Simulation summary

* tetragonal Al3Cu2Pd in P4/mmm: SevenNet-l3i5 (machine-learned potential) lowest ω_opt(Γ) (< 0 if imaginary) 71.78 cm^-1
* trigonal Mo2TiSi2C5 in P3m1: r2SCAN+SOC mean atomic volume 11.8 Å³/atom
* MgO in Fm-3m, +2% uniaxial strain along [001]: PET-OMAD-S (machine-learned potential) strain-induced change in total energy 2.670 meV/atom, uniaxial stress (+ tensile, − compressive) 4.406 GPa
* monoclinic SrN3Br in P21/m: vdW-DF-cx (remark: doubtful) directional harmonic mean hole mass ⟨1/mh*⟩⁻¹ 1.103 m_0